Formula & Symmetry & Case & Functional & Result \\
\hline
WCr3O12 & Pm & biaxial ε_∥ = +3%, (001) plane & rVV10 & energy relative to the unstrained structure 5.063 meV atom⁻¹; average in-plane normal stress (+ tensile, − compressive) 2.200 GPa \\
Zr2V3W4Mo & Cmm2 & +2% uniaxial strain along [010] & MACE-MPA-0 (machine-learned potential) & energy relative to the unstrained structure 4.508 meV atom⁻¹; uniaxial tensile stress (negative in compression) 4.491 GPa \\
ordered In0.75Ga0.25Se & I422 & biaxial ε_∥ = -2.4%, (110) plane & PET-MAD-S 1.6 (machine-learned potential) & energy relative to the unstrained structure 5.920 meV atom⁻¹; average in-plane normal stress (+ tensile, − compressive) -1.516 GPa \\
ordered Si0.5Ge0.25Sn0.25 & R3m & +2.4% uniaxial deformation along [1-100], cell otherwise fixed & GGA-PBEsol & energy relative to the unstrained structure 5.239 meV atom⁻¹; uniaxial tensile stress (negative in compression) 2.929 GPa \\
ordered AlP0.25As0.75 & Amm2 & biaxial ε_∥ = +1.5%, (001) plane & GGA-PBEsol & energy relative to the unstrained structure 3.370 meV atom⁻¹; average in-plane normal stress (+ tensile, − compressive) 1.604 GPa \\
CdSnF6 & R-3 & +3% biaxial strain in the (0001) plane & GGA-PBE & energy relative to the unstrained structure 1.290 meV atom⁻¹; average in-plane normal stress (+ tensile, − compressive) 0.407 GPa \\
WCrO6 & Cmm2 & +1.8% shear, axes [010] and [001] & GGA-PBE & energy relative to the unstrained structure 0.617 meV atom⁻¹; shear stress σ_s 0.817 GPa \\
La2ScIn9 & P-3m1 & +3% (0001) biaxial strain, out-of-plane dimension fixed & SevenNet-l3i5 (machine-learned potential) & energy relative to the unstrained structure 13.60 meV atom⁻¹; average in-plane normal stress (+ tensile, − compressive) 2.564 GPa \\